Computed values

Ag1 O3 P1 [#12] | HSE06 | calculated minimum vertical band gap: 1.929 eV | directional harmonic mean hole mass ⟨1/mh*⟩⁻¹: 1.022 mₑ
ZrNiGe [P4/nmm] | rSCAN | electronic DOS in a window of about ±0.2 eV centered on the Fermi energy: 0.483 states/eV per atom
Li1 Se2 Ta1 [#187] | PBEsol | lowest ω_opt(Γ) (< 0 if imaginary): 155.6 cm^-1 | relative permittivity εr (electronic contribution, averaged over directions): 12.10 | long-wavelength index of refraction (isotropic average): 3.478
Al2 Ti3 W1 [#123] | PBEsol | (ρλ)_ab: 14.97 10⁻¹⁶ Ω m² | ρλ product along [001]: 28.02 10⁻¹⁶ Ω m² | Poisson's ratio (Voigt–Reuss–Hill average): 0.296 | longitudinal wave speed cL in a polycrystal: 5.835 km/s | transverse acoustic velocity vT in polycrystalline form: 3.141 km/s | θD^el: 416.1 K
Al5P2As3 [R3m] | PBE0+SOC | calculated VBM–CBM gap: 2.62 eV
In4 N3 P1 [#121] | r²SCAN | calculated VBM–CBM gap: 0.00 eV
Al5P2As2Sb [R3m] | PBEsol | heat of formation: -0.39 eV per atom
Co1 Si1 [#71], cell parameters taken from RuSi | PBEsol (remark: doubtful: differences from other cells or methods may come from unequal k-meshes, smearings or other settings) | lowest ω_opt(Γ) (< 0 if imaginary): 162.9 cm^-1